We ran DFT-PBEsol on Tl3SbO3 [R3m] and found that its density is 9.048 g/cm³, its mean distance to the nearest neighbour is 2.230 Å, its lattice constant a is 8.637 Å, its lattice constant c is 6.672 Å and its mean distance from the O site to its first shell of neighbours is 1.988 Å.